{"compound": "Cr₄IrRh₃", "space_group": "No. 139", "method": "DFT-PBEsol", "volume [Å³/atom]": 12.5}
{"compound": "Ga2GeS", "space_group": "R-3m", "method": "r2SCAN+SOC", "energy of formation [eV/atom]": -0.09}
{"compound": "Mo3Nb3Pt2", "space_group": "R32", "method": "SevenNet-0 (machine-learned potential)", "shear modulus (Hill average) [GPa]": 41.41, "Young's modulus (Hill average) [GPa]": 117.2, "elastic constant C11 [GPa]": 292.6, "elastic constant C12 [GPa]": 200.0, "elastic constant C13 [GPa]": 210.7, "elastic constant C33 [GPa]": 251.6}
{"compound": "ScAlB₄", "space_group": "No. 191", "system": "1 + 1 superlattice", "method": "PET-OMat-S (machine-learned potential)", "volume [Å³/atom]": 9.2}
{"compound": "Sn₂Pb₃Se₂Te₃", "space_group": "No. 160", "method": "DFT-r2SCAN", "lattice constant a [Å]": 4.474, "lattice constant c [Å]": 54.76, "density [g/cm³]": 7.345, "mean distance to the nearest neighbour [Å]": 3.128}
{"compound": "Ag2GeSiS4", "space_group": "Fmm2", "method": "DFT-r2SCAN", "energy of formation [eV/atom]": -0.40}
{"compound": "Cd₂Zr₃O₈", "space_group": "No. 12", "method": "SevenNet-0 (machine-learned potential)", "remark": "without LO-TO splitting", "top optical phonon [cm-1]": 619}
{"compound": "Mg₆La₄CuAg", "space_group": "No. 42", "method": "HSEsol", "theoretical band gap [eV]": 0.00}
{"compound": "ZrAl3-type Pd₃In", "space_group": "No. 139", "method": "r2SCAN+SOC", "remark": "doubtful: the average over energy may be far from the value at the Fermi level itself, and can even change the other way", "density of states within about 0.2 eV of the Fermi level [states/eV per atom]": 0.300}
{"compound": "Mg₂CdSe₂Te", "space_group": "No. 36", "method": "DFT-HSE06", "energy of formation [eV/atom]": -1.10}
{"compound": "CuGaAl", "space_group": "P4/nmm", "method": "DFT-r2SCAN", "volume [Å³/atom]": 15.7}
{"compound": "YGe₂TaO₈", "space_group": "No. 82", "method": "r2SCAN+D3(BJ)-ATM", "mean electron mass [m_e]": 1.70}
{"compound": "Fr₃ScF₆", "space_group": "No. 87", "method": "DFT-PBEsol", "mean electronic relative permittivity": 2.523, "long-wavelength refractive index (mean over directions)": 1.588, "birefringence (extraordinary less ordinary index)": 0.012}
{"compound": "CrMoNi8", "space_group": "P4/m", "method": "r2SCAN+rVV10", "density of states within about 0.2 eV of the Fermi level [states/eV per atom]": 1.098}
{"compound": "LaCuSb", "space_group": "No. 186", "system": "on the lattice of LaPtSb", "method": "DFT-r2SCAN", "remark": "doubtful", "phonon-limited resistivity at 300 K [μΩ cm]": 171.8}
{"compound": "CuSbTe", "space_group": "C2/c", "method": "DFT-PBEsol", "energy of formation [eV/atom]": -0.01}